Formula	System	Theory	Remark	Stable defect charge at E_F − E_V = 0, with E_V that of a-HfO2 [e]	Charge state of lowest formation energy at the conduction band minimum of amorphous HfO2 [e]
an O vacancy near the interface of amorphous HfO2 on amorphous Al2O3	0.9 Å into the amorphous HfO2 from interface 1	HSE06	one site in one model; shallow levels aren't counted; the defect moves or rebonds away from this site; a lower structure may be missing	2	0.00